Simulation summary

- InGa2AlS6 in R3: DFT (r2SCAN) electron band mass 0.13 m_e
- Hf2SnGeO8 in Immm: DFT (PBEsol) electron band mass 0.32 m_e
- Ga2Sc3AlB2N8 in C2: DFT (PBE) electron band mass 3.01 m_e
- TaNb5O15 in P1: DFT (PBEsol) (remark: doubtful) electron band mass 1.97 m_e
- Mg2ZnCdW4O16 in C2: DFT (PBE) electron band mass 2.13 m_e
- Cs4SnPb3F12 in Im-3m: DFT (PBE) electron band mass 0.38 m_e
- Na9SbP2 in Immm: DFT (PBEsol) electron band mass 0.07 m_e
- YIn3Ga3AlN8 in Pm: DFT (PBE) electron band mass 0.12 m_e
- ZnSnO3 in C2/m: DFT (PBE) electron band mass 0.25 m_e
- TaNbSb2O10 in P1: mBJ electron band mass 0.92 m_e
- SnSiO4 in Pc: DFT (r2SCAN) electron band mass 0.62 m_e
- 3R-MoS2 in R3m: PBE+D3(BJ) electron band mass 0.61 m_e [measured: MoS2 (P63/mmc): electron mass = 0.85 m_e (approximate, electron-doped surface layer, density of order 1e13 cm-2, ARPES)]
- MgZn3CdO5 in Cm: DFT (PBEsol) electron band mass 0.15 m_e
- CdCl2 in R-3m, two-dimensional structure, 5 layers: PBE+D3(BJ) electron band mass 0.38 m_e
- Mg2CdZn3O6 in R3: vdW-DF2 electron band mass 0.21 m_e
- YAl5N6 in P2/m: mBJ electron band mass 0.53 m_e
- Li3PSeS3 in Cm: PBE+D3(BJ) (remark: doubtful) electron band mass 1.14 m_e
- Sb2Te3 in Pnma, two-dimensional structure, 2 layers: PBEsol+D3 (remark: doubtful) electron band mass 0.15 m_e
- Lu3GaO6 in R-3: DFT (PBE) electron band mass 0.41 m_e
- BN in P-6m2, sheet, 1 layer: DFT-LDA electron band mass 0.92 m_e
- rhombohedral WS2, two-dimensional structure, 4 layers: PBEsol+D3(BJ)-ATM+SOC electron band mass 0.54 m_e
- ScIn4AlN6 in Pm: DFT (r2SCAN) electron band mass 0.15 m_e
- ScAl2B5N8 in Cm: DFT (PBEsol) electron band mass 0.49 m_e
- Sn3SiO8 in P2: DFT (PBEsol) electron band mass 0.21 m_e
- Ge2BiSbS5 in Cm: DFT (PBEsol) electron band mass 0.15 m_e
- Sn2GeSiO8 in C2/m: DFT (PBEsol) electron band mass 0.21 m_e
- SnSi3C4 in P-43m: DFT (PBE) electron band mass 0.56 m_e
- massicot (PbO), two-dimensional structure, 2 layers: DFT-LDA electron band mass 0.32 m_e
- MgV2O6 in Amm2: DFT (PBEsol) (remark: doubtful) electron band mass 1.71 m_e
- HfZrGe2O8 in I-4: DFT (PBEsol) electron band mass 0.83 m_e
- SrCaPb2Ti4O12 in I4/mmm: DFT (PBE) (remark: doubtful) electron band mass 0.64 m_e
- ZrSiC2 in R3m: DFT-LDA electron band mass 0.49 m_e